First-principles data

Ir₃Ga (space group Cmmm) by DFT-HSE06 => calculated VBM–CBM gap 0.00 eV